DFT results

- alpha-quartz SiO2 [P3221], C on Si's site next to interstitial K, in its lowest form at each charge: DD-r²SCAN (remark: depends on the cell's size; not checked against measurements) minimum eigenvalue of the elastic dipole tensor P(q = +1), electron chemical potential at the VBM (positive for a defect that expands the host) -5.8 eV, elastic dipole P_mid (intermediate eigenvalue, positive for outward expansion of the crystal), charge +1, EF = VBM -4.6 eV, largest principal value of the elastic dipole tensor in charge state +1 with the Fermi level at the VBM (positive for lattice expansion) 4.7 eV
- alpha-aluminum oxide, Y–O defect pair (Y_Al–O_i), global-minimum configuration found for each charge state: HSE06 (remark: the supercell may bias an open shell's anisotropy; not checked against measurements) minimum eigenvalue of the elastic dipole tensor P(q = +2), electron chemical potential at the VBM (positive for a defect that expands the host) 31.0 eV, elastic dipole P_mid (intermediate eigenvalue, positive for outward expansion of the crystal), charge +2, EF = VBM 37.5 eV, largest principal value of the elastic dipole tensor in charge state +2 with the Fermi level at the VBM (positive for lattice expansion) 49.3 eV
- 4H-silicon carbide, Ga–Mg defect pair (Ga_Si–Mg_Si), global-minimum configuration found for each charge state: DD-r²SCAN (remark: the spin is unsure; not checked against measurements) minimum eigenvalue of the elastic dipole tensor P(q = -1), electron chemical potential at the VBM (positive for a defect that expands the host) 15.2 eV, elastic dipole P_mid (intermediate eigenvalue, positive for outward expansion of the crystal), charge -1, EF = VBM 15.6 eV, largest principal value of the elastic dipole tensor in charge state -1 with the Fermi level at the VBM (positive for lattice expansion) 21.3 eV